Computed values

compound, symmetry, case, functional, remark, net spin moment of the cell [μB], largest spin moment on one atom [μB]
calcite-type GaBO3, R-3c, "neutral Ga vacancy, 40-atom cell", r2SCAN, -, 3, 0.227
PbF2, R-3m, "Se substituting for F, under -3% of biaxial strain in the (111) plane, 1 in 16", LDA, -, 1, 0.498
In3As2Sb, P3m1, "neutral Sb vacancy, 24-atom cell", r2SCAN, "doubtful: the moment doesn't fit the electron count, so bands are partly filled on this k-mesh", 0.532, 0.057
LaNbO4, I41/a, "Ba substituting for La, 1 in 4", LDA, -, 0.999, 0.076